Calculated properties

| formula | symmetry | case | method | remark | result | experiment |
|---|---|---|---|---|---|---|
| tetragonal magnesium indium selenide (MgIn2Se4) | #121 | (101) surface plane, 10.3-Å-thick slab | DFT (r2SCAN) | - | computed direct band gap 1.556 eV | - |
| orthorhombic YAl intermetallic | #63 | (001) surface plane, 8.8-Å-thick slab | DFT-LDA | doubtful: it includes the strain energy of another functional's geometry | specific surface energy 1.31 J m⁻² | - |
| rhombohedral Hg2Zn6S5Se3 | #160 | neutral S-site vacancy (VS) (site 2 of 5), 48-atom supercell, referenced to the pure elements | optPBE-vdW | doubtful: it includes the strain energy of another functional's geometry | ΔE_f 1.73 eV | - |
| tetragonal manganese selenide (MnSe) | #119 | Al substitutional on Mn (AlMn), 1 out of 16 | DFT (r2SCAN) | doubtful: the moment doesn't fit the electron count, so bands are partly filled on this k-mesh | total magnetization of the cell 4.426 Bohr magnetons; maximum site-projected spin moment 4.369 Bohr magnetons | - |
| orthorhombic barium calcium zinc phosphide (BaCaZnP2) | #36 | (100) surface plane, 8.3-Å-thick slab | optB88-vdW | - | computed direct band gap 0.814 eV | - |
| rhombohedral CsBiSTe(11-20) slab | #160 | 10.9-Å-thick slab | sX-LDA | - | EA 2.77 eV | - |
| MgNiAu6 | P4/mmm | - | DFT (PBEsol) | - | DOS within ~0.4 eV of E_F 0.475 states/eV per atom | - |
| L21 YAg2In(110) slab | - | 7.3-Å-thick slab | r2SCAN+rVV10 | - | vacuum work function 3.89 eV | - |
| orthorhombic Ti3NbMn4 intermetallic | #47 | W substitutional on Ti (WTi) (14-fold site), 1 out of 12 | optB88-vdW | doubtful: it includes the strain energy of another functional's geometry | ΔE_sub 0.04 eV | - |
| tetragonal zirconium tungsten molybdenum nitride (ZrW2MoN2) | #99 | (110) surface plane, 8.5-Å-thick slab | rev-vdW-DF2 | - | vacuum work function 4.17 eV | - |
| trigonal calcium ruthenium iron oxide (Ca3RuFe2O9) | #164 | - | OFR2 | doubtful: it includes the strain energy of another functional's geometry | formation energy from the elements -2.01 eV per atom | - |
| rhombohedral indium bismuth telluride (InBiTe2) | #166 | - | DFT (PBEsol) | - | wavenumber of the lowest-lying optical phonon at the Brillouin zone centre (negative if imaginary) 54.91 cm-1 | - |
| Mg5CuO6 | C2/m | Au substituting for Cu, 1 in 4 | DFT (PBEsol) | - | maximum site-projected spin moment 0.529 Bohr magnetons | - |
| cubic platinum gallium germanide (PtGaGe) | #216 | neutral Ge on the Ga site (GeGa), 24-atom simulation cell | SCAN+rVV10 | - | DOS within ~0.4 eV of E_F 0.283 states/eV per atom | - |
| delta′-Ti2N | I41/amd | La substituting for Ti, 1 in 20 | PET-OMAD-S (machine-learned potential) | - | ΔE_sub 3.24 eV | - |
| trigonal tin mercury sulfide (SnHgS2) | #164 | (11-20) surface plane, 3.6-Å-thick slab | TM | - | ionization potential (IP) 4.91 eV | - |
| orthorhombic Cd4ZnS4Se(010) slab | #44 | 6.1-Å-thick slab | DFT (r2SCAN) | - | specific surface energy 0.48 J m⁻² | - |
| V4AuAlC2 | P-6m2 | (11-20) surface, 5.8 Å film | PET-MAD-S 1.6 (machine-learned potential) | - | specific surface energy 2.78 J m⁻² | - |
| monoclinic Zr3PTe14 | #8 | middle dopant pair | DFT-LDA | doubtful: it includes the strain energy of another functional's geometry | binding energy E_b of the defect pair (negative for attraction) -0.042 eV | - |
| monoclinic FeAsSe(010) slab | #14 | 5.8-Å-thick slab | DFT (r2SCAN) | - | computed bandgap energy 0.28 eV | bulk FeAsSe (arsenopyrite type, P21/c): band gap = 0.6 eV (ceramic, thermal gap, from data at 600-900 K, resistivity versus temperature) |
| BaZn2Al | R3m | (11-20) surface, 6.5 Å film | rMS-RPBEl | - | vacuum work function 2.96 eV | - |
| Pd | Fm-3m | (111) surface, 17.9 Å film | DFT-LDA | - | DOS within ~0.2 eV of E_F 2.306 states/eV per atom | - |
| hcp Al | - | substitutional Li (LiAl), Li doping level: 6.25% | DFT (r2SCAN) | - | unit-cell edge length a 2.812 angstrom; unit-cell parameter c 4.647 angstrom; average bond length at the dopant site (12 nearest neighbors) 2.819 angstrom; change in average atomic volume -0.289 % | - |
| cubic Sc2RuIr intermetallic | #225 | (110) surface plane, 4.5-Å-thick slab | hybrid DFT (HSE06) | doubtful | vacuum work function 4.17 eV | - |